bare AlN (10-10) substrate, C atom (bonded to H and 2 C; C-C 1.39 Å) of intact adsorbed pyridine, θ = 1.08 nm⁻² by PBEsol ΔSCF on r²SCAN+rVV10 geometries (remark: not checked against measurements; less sure, as electrons probably drifted into a level that the hole pulls down) → core-level C 1s binding-energy shift (relative to C bonded to H and 2 C in gaseous pyridine, 1.39 and 1.39 Å from its heavy neighbours) 0.01 eV
interstitial O near the Si4O5N2/Si(001) interface, 0.5 Å into the amorphous Si4O5N2 from interface 2, bonded to 2 Si at charge 0, Fermi level at the VBM of Si, against O2 molecules by DFT-HSE06 (remark: one site in one model; the defect moves or rebonds away from this site; not checked against measurements) → E^f (q = 0) -3.90 eV
Ni solute at the Σ5(210)[001] STGB in fcc Ag, substitutional at the most open Ag site, one solute per 0.75 nm² by DFT-r2SCAN (remark: this method missed its lab check) → segregation energy from substitutional solution in bulk silver (negative when the solute is bound) 0.24 eV
amorphous HfO2 surface with an OH density of 6.7 nm⁻², reaction O-[C5H13O2Si]* + Hf(NMe2)4 → O-Hf(NMe2)3* + [C5H13O2Si]NMe2* (Hf(NMe2)4 = tetrakis(dimethylamido)hafnium) at a full inhibitor layer of trimethoxy(propyl)silane (bound by Si(nPr)(OMe)3 + H* → SiC5H13O2* + CH4O; 2.5 per nm²), 1.19 nm² supercell, gas pressure 10 Pa by transition-state theory on rev-vdW-DF2//r²SCAN+rVV10 (remark: not checked against measurements; from a constrained structure, not a true saddle; one patch of a glass that a learned potential made; the final products' energy is unknown; with estimated vibrations) → log10 of the net rate per site in s⁻¹ at 150 °C, for this reaction in the absence of competing ones -44.9, log10 of the net rate per site in s⁻¹ at 250 °C, for this reaction in the absence of competing ones -37.8, log10 of the net rate per site in s⁻¹ at 350 °C, for this reaction in the absence of competing ones -33.0
second transition state in the aqueous oxidation of the Si-Si bond of Si(GeH3)2(OH)-SiH3 (a cluster model of SiGe) by HO2⁻, 3 further explicit waters, etchant at 1 mol/L, multistep oxidation; at this point: Si-O forms, Si-Si breaks, O-O breaks and 2 H transfers by ωB97M-V/SMD//B3LYP-D4 → Wiberg bond index (WBI) for the Si-Si bond to the departing group 0.73, intrinsic atomic orbital (IAO) charge on the Si center 0.88 e, intrinsic atomic orbital (IAO) charge of the departing silicon 0.33 e
individual Ir adatom on Cu(100) at +1.5% (tensile) in-plane biaxial strain by DFT-PBEsol (remark: not checked against measurements) → adatom migration barrier for hopping in the most favorable direction 1.240 eV, activation energy for adatom exchange with a surface atom 0.499 eV
gas-phase dissociation MeCN → CN + CH3, parent molecule: acetonitrile by PBE0-D3(BJ)//ωB97X-D3(BJ) (remark: not checked against measurements) → BDE(0 K) 5.41 eV
W((CH3)3CN)(N(CH3)2)2 adsorbed on W(110) by rev-vdW-DF2 → shortest W(adsorbate)–W(surface) bond length 2.47 angstrom, shortest C-W distance (adsorbate C, surface W) 2.63 angstrom, shortest N-W distance (adsorbate N, surface W) 2.16 angstrom, longest C–C bond in the adsorbed species 1.54 angstrom, longest W–N bond in the adsorbed species 2.13 angstrom, longest C–N bond in the adsorbed species 1.51 angstrom
electron-attachment-induced dissociation of C2F4 gas into the CF2⁻ anion and neutral CF2, parent molecule: tetrafluoroethylene by r²SCAN-D4//ωB97X-D3(BJ) (remark: not checked against measurements) → thermochemical threshold Eth(0 K) 2.76 eV
gas-phase reaction ZnH(NEt2) → Zn(NEt2) + H by a collision-limit estimate on ωB97M-V//PBE0-D3(BJ) (remark: not checked against measurements) → log10 of an upper bound on the high-pressure rate constant in s⁻¹ at 200 °C -21.6, log10 of an upper bound on the high-pressure rate constant in s⁻¹ at 300 °C -14.9, log10 of an upper bound on the high-pressure rate constant in s⁻¹ at 400 °C -10.1
gaseous HfBr(NMe2), name: bromo(dimethylamido)hafnium by ωB97M-V without VV10//ωB97X-D3(BJ) (remark: the spin-orbit correction may lower a closed shell slightly too much) → net dipole moment 3.66 D
rutile-phase TiO2 doped substitutionally with 1 Sc in place of Ti and interstitially with 1 Li per 8 formula units, most stable of the configurations considered, sp. gr. P1, a ≤ b (ideal rutile axes), single domain at 0 K, cell fixed at its stress-free shape and volume by DFT-PBEsol (remark: the same calculation in r2SCAN+rVV10 missed its lab check; functionals disagree on whether it's polar; the cell is polar, so this may be a frozen ferroelectric's response; undoped rutile TiO2 comes out much too soft) → large-signal εr (E ∥ c, ±1 MV/cm) 136, electric polarisation induced by a 1 MV/cm field in the less polarisable sense of the c axis 10.15 μC/cm², energy-storage density W at E = 1 MV/cm (E ∥ c, stiffer polarity) 4.86 J/cm³, field-induced polarization at 1 MV/cm along c (softer field polarity) 13.73 μC/cm², stored energy density at 1 MV/cm along c (softer field polarity) 7.29 J/cm³
amorphous In-Ga-Zn oxide (In:Ga:Zn = 10:1:1), In atom (with a share of the trapped electrons; neighbours O at 2.12, 2.16, 2.18, 2.25 and 2.48 Å; nearest metal In at 2.74 Å; 5.03 Å from the defect) at interstitial H (charge -1; as a hydroxyl; nearest metals In at 2.6 Å, Zn at 2.6 Å, In at 2.7 Å, In at 2.8 Å and Zn at 2.9 Å) by LAK ΔSCF on r²SCAN geometries (remark: not checked against measurements; a learned potential made the glass; it may ionize in a larger cell; metals trap two of the electrons, and in HSE06 such forms are almost never as stable as charge +1; without the cell's charged background, about 0.2 eV higher per unit of positive charge) → In 3d binding energy relative to the average for indium in the defect-free film -0.71 eV
clean Si(001)-2×1 with +1.5% in-plane biaxial strain, reaction Si2H6(g) → Si2H5* + H* (dissociative adsorption) at the two atoms of one dimer (bare Si and bare Si), slab model with a 2.44 nm² lateral cell by r²SCAN+rVV10 → transition-state interatomic distance of the Si–Si bond made in the reaction 2.95 angstrom, transition-state interatomic distance of the H–Si bond made in the reaction 1.63 angstrom, d(Si–H) at the TS (bond cleaved) 1.68 angstrom, lower limit of the transition-state imaginary frequency 133 cm⁻¹
the gas-phase dissociative ionization e⁻ + ScH(vinyl)2 → Sc(vinyl)2⁺ + H + 2 e⁻ by CCSD(T)//ωB97X-D3(BJ) (remark: not checked against measurements) → thermochemical threshold Eth(0 K) 8.82 eV
aqueous [Zn(C6H5O2)(H2O)4]⁺, octahedral, singlet, ligand bound by 1 phenolic O and 1 phenolic OH, protonated at coordinated phenolic O; ligand, in any protonation state: catecholate by ωB97M-V/SMD//B3LYP-D4 with no outer waters → Wiberg bond order from Zn to the ligand's phenolic O 0.18, Wiberg bond order from Zn to the ligand's phenolic OH 0.08, smallest Wiberg bond order among the Zn–OH2 bonds 0.10, WBI_max(Zn–OH₂) 0.12
unsupported 6-cation-layer HfO2 (101) slab cleaved from the tetragonal P42/nmc phase, orientation given for a 3.6 × 3.6 × 5.2 Å bulk cell, uncapped, gadolinium doping in the outermost cation plane, 2 Gd in place of Hf with 1 oxygen vacancy per 45 Å² cell by r²SCAN+rVV10 (remark: this method missed its lab check; the doped film is only metastable; the doped film is only metastable with the dopants in the middle) → E_seg relative to the slab center (negative favors segregation) -0.781 eV per Gd
amorphous Ga-Zn oxide (Ga:Zn = 5:1), O atom (neighbours Ga at 1.89 Å (which has 4 O), Ga at 1.90 Å (4 O), Ga at 2.10 Å (4 O); 3.03 Å from the defect) at an O vacancy (charge +1; the missing O was bonded to 3 Ga; nearest metals Ga at 1.5 Å, Ga at 1.9 Å, Ga at 2.2 Å, Ga at 3.2 Å and Ga at 3.6 Å) by LAK on r²SCAN geometries (remark: not checked against measurements; a learned potential made the glass; this form is never the stable one in HSE06) → contact hyperfine parameter for O-17 -83.0 MHz, smallest-magnitude principal value of the ¹⁷O hyperfine tensor -72.0 MHz, ¹⁷O HFC tensor principal value of intermediate magnitude -72.0 MHz, principal ¹⁷O hyperfine coupling constant of largest magnitude -105 MHz
product complex of the gas-phase ligand exchange Al(CH3CH(CH3)O)(CH3)2 + SiH2Cl2 → Al(CH3)2Cl + SiH2ClOCH(CH3)2, in the singlet electronic state by ωB97M-V//ωB97X-D3(BJ) (remark: not checked against measurements) → enthalpy at 298 K with respect to the infinitely separated reactants -124.2 kJ/mol
third intermediate in the aqueous cleavage of the Si-O bond of Si(OH)3-OSiH3 (a cluster model of SiO2) by water, 3 further explicit waters, in pure water, associative path; at this point: adduct by B3LYP-D4/C-PCM → internuclear distance of the scissile Si–O bond to the leaving group 1.939 angstrom
amorphous Ga2O3, O atom (neighbours Ga at 1.82 Å (which has 4 O), Ga at 1.83 Å (4 O); H at 2.03 Å; 2.03 Å from the defect) with the most spin in its sphere at interstitial H (charge 0; as H on metal; nearest metals Ga at 1.8 Å, Ga at 2.2 Å, Ga at 2.6 Å, Ga at 2.8 Å and Ga at 3.4 Å) by DFT-r2SCAN (remark: a learned potential made the glass; this form is never the stable one in HSE06) → integrated s spin density within the atom's PAW sphere 0.006 electrons, p-orbital spin population in the atom's PAW sphere 0.321 electrons
cyclo[C(CH2CH3)(SiI3)CHCHCHCH]* → cyclo[C(CH2CH3)(SiI2)CHCHCHCH]* + I* on the Si-terminated (111) surface of NiSi2 by harmonic transition-state theory on r²SCAN+rVV10//rev-vdW-DF2 (remark: the same calculation in rev-vdW-DF2 missed its lab check on barriers; the barrier may be too low, as DFT didn't follow the whole path) → log₁₀ of the forward rate constant kf (s⁻¹) at 200 °C 4.1, log₁₀ of the forward rate constant kf (s⁻¹) at 300 °C 5.7, log₁₀ of the forward rate constant kf (s⁻¹) at 400 °C 6.8, log10 of the reverse rate coefficient in s⁻¹ per surface site at 300 °C, for unit coverages of the reacting species -6.0, log10 of the reactive sticking probability at 300 °C -4.1
O_i in low-density a-InGaZnO4 (ρ = 5.24 g/cm³), at a site where it rests at charge 0 as a peroxide ion, with O bonded to Ga at 1.99 Å, In at 2.21 Å, and O bonded to Zn at 2.07 Å, In at 2.25 Å, Zn at 2.29 Å by DD-PBE0 (remark: a learned potential made the glass; not checked against measurements, and a related check on crystals missed; a single hole may be bound too weakly; one site in one model; includes a lasting rearrangement of the glass; a lower form of another sort isn't counted) → trap depth Ec − Et (-/2-) 2.45 eV, trap level Et − Ev (-/2-) 1.29 eV
amorphous In-Ga-Zn-O (In:Ga:Zn = 2:1:2), O atom (bonded to 2 In and 2 Zn; 2.77 Å from the defect) at interstitial H (charge -1; as H on metal; nearest metals Zn at 1.8 Å, In at 1.9 Å, Zn at 2.4 Å, In at 3.3 Å and Zn at 3.4 Å) by DFT-r2SCAN (remark: such values missed their lab check; a learned potential made the glass; usually not the lowest form at this charge) → ¹⁷O quadrupolar coupling constant C_Q -2.04 MHz, electric-field-gradient (EFG) asymmetry η 0.83